r²SCAN molecular dynamics gives one impact of a neutral 5 eV F atom on uncovered Ru(0001) substrate (incident perpendicular to a 0 K slab, targeted 0.1 Å from the uppermost Ru atom, undeflected path passing 0.10 Å from a top Ru atom and 1.48 Å from one 2.0 Å below the top) (remark: the total energy wasn't well conserved; one trajectory, not a mean) a greatest recoil energy of any of the slab's Ru atoms of 3.82 eV.